Simulation summary

Crystal & Space group & System & Method & Remark & Result \\
\hline
AsGa$_3$P$_2$ & I$\bar{4}$m2 & -1% biaxial strain in the (001) plane & r²SCAN & - & theoretical min. direct gap 1.811 eV \\
Ag$_8$Au$_3$Cu & C2/m & - & LDA (VWN) & - & near-Fermi-level density of states (DOS, window half-width ≈ 0.4 eV) 0.261 states/eV per atom \\
HfNYZr$_2$ & P4/mmm & on the lattice of ScHfZr2N & mBEEF & - & theoretical electronic band gap 0.00 eV \\
CaO$_6$PbZr$_2$ & Imm2 & - & r²SCAN+rVV10 & - & electron band mass 0.57 m₀ \\
GeNbSiV & Pmm2 & - & PET-MAD-S 1.6 (machine-learned potential) & - & G$_{Hill}$ 42.44 GPa; Young's modulus E in the Hill approximation 116.3 GPa; Poisson's ratio (Voigt–Reuss–Hill average) 0.370; v$_L$ (polycrystal) 5.532 km/s; S-wave velocity of the polycrystalline material 2.513 km/s; θ$_D$ from elastic constants 341.2 K \\
CHfNNb & P4/mmm & - & LDA & without LO-TO splitting & ω$_{max}$(Γ) 608 cm⁻¹ \\
GeIn$_2$N$_4$Zn & I$\bar{4}$ & - & r²SCAN & - & volume 13.3 A^3/atom \\
Mg$_2$Se$_3$Sn$_2$Te & Cm & -3% biaxial strain in the (100) plane & HSE & - & theoretical electronic band gap 0.54 eV \\
Al5P2AsN2 & I-4m2 & - & mBEEF & - & hole effective mass (harmonic mean over directions) 0.475 m₀ \\
Ga$_3$Ge$_2$RuSc$_3$ & P$\bar{6}$2m & - & HSE & - & formation energy -0.83 eV per atom \\
CoSiSr & P4/nmm & - & GGA-PBEsol & - & elastic constant C$_{33}$ 37.84 GPa; elastic constant C$_{44}$ 21.77 GPa; intraband plasma frequency ω$_p$ (isotropic average) 3.374 eV; intraband plasma energy for polarisation parallel to the basal plane 3.178 eV; Drude plasma energy ħω_p along the c axis 3.735 eV; ρ$_{0λ}$ averaged over transport directions 18.93 10⁻¹⁶ Ω m² \\
KS$_3$Sn & P$\bar{1}$ & - & GGA-PBEsol & - & theoretical min. direct gap 1.584 eV \\
BaO$_2$Zn & Cmcm & on the lattice of SrZnO2 & HSE & - & theoretical electronic band gap 4.49 eV \\
BiCuMg & C2/m & - & r²SCAN & - & lowest optical-branch frequency at the BZ center (negative for an imaginary mode) 43.05 cm⁻¹ \\
Cs2SeI4 & I4/mmm & - & HSE & without LO-TO splitting & ω$_{max}$(Γ) 138 cm⁻¹ \\
AlClH & I4/mmm & on the lattice of InHCl & HSE & - & theoretical min. direct gap 3.295 eV \\